Computed values

DFT (PBEsol) predicts that Al3Au4 (No. 139) has a density of states within about 0.2 eV of the Fermi level of 0.131 states/eV per atom.
DFT (PBEsol) predicts that a (10-10)-oriented W6Ta surface (No. 148) (3.4-Å-thick slab) has a density of states within about 0.2 eV of the Fermi level of 1.177 states/eV per atom.
r²SCAN+SOC predicts that a (010)-oriented GaPd2Ba surface (No. 59) (13.9-Å-thick slab) has a density of states within about 0.2 eV of the Fermi level of 0.447 states/eV per atom.
HSE12s+SOC predicts that a (101)-oriented Cu4Ni2Y surface (No. 139) (7.6-Å-thick slab) has a density of states within about 0.2 eV of the Fermi level of 0.401 states/eV per atom.